First-principles data

oxidative addition reaction Rh(acac)(CO) + GeH4 → RhH(GeH3)(acac)(CO) in the gas phase, acac: acetylacetonate / ωB97X-D3(BJ) / Hirshfeld charge on the Rh in the product 0.26 e